Computed values

RPBE ΔSCF on r²SCAN+rVV10 geometries predicts that a surface Ta atom (bonded to 10 Ta, and to 2 O of the adsorbate; 0.1 Å above the adsorbate-free surface's top heavy atom; one of 2 alike) beside reacted O3 (split into 3 × O (on Ta)) on uncovered (110) face of tantalum (surface coverage 0.81 nm⁻²) (remark: other products may be lower) has a core-level Ta 4f7/2 binding energy (from the Fermi level, calibrated to one measured line) of 22.52 eV and a core-level Ta 4f7/2 binding-energy shift (relative to the substrate's own line) of 0.95 eV.
PBEsol ΔSCF on r²SCAN+rVV10 geometries gives a surface Ta atom (bonded to 5 N, and to N of the adsorbate; 0.6 Å below the adsorbate-free surface's top heavy atom; one of 2 alike) beside intact adsorbed N2H4 on bare cubic TaN(100), distorted (coverage 0.65 per nm²) (remark: its lab check passed, but had no case like this; the thin slab distorts; the surface is metastable, as it has a lower form; the slab is probably too thin, so it may be 0.4 eV off; its calibration, in a metal, may not carry over) a core-level Ta 4f7/2 binding energy (from the Fermi level, calibrated to one measured line) of 23.63 eV.